{"formula": "Cu_Ni at the Σ5(310)[001] STGB in NiAl (CsCl structure)", "case": "GB solute coverage = 1.29 atoms nm⁻²", "xc": "RPBE", "remark": "not checked against measurements", "segregation energy from the same sort of site in bulk NiAl (negative if bound) (most stable site) [eV]": -0.25}